Simulation summary

TiN(111) slab capped by a complete O plane in place of the next N plane, with one O–H bond per three capping O atoms, N atom (in C6H20N3Sn, which has no bond to the surface; bonded to 2 C and Sn) of reacted Sn(NMe2)4 (split into C6H20N3Sn (with H2 from the slab, with no bond to the surface) and C2H7N (with H from the slab, with no bond to the surface)), coverage 1.08 per nm²
functional: r²SCAN ΔSCF on r²SCAN+rVV10 geometries
remark: its lab check passed, but had no case like this; an idealized termination; other products may be lower
initial-state contribution to the N 1s core-level shift relative to the substrate peak: -0.90 eV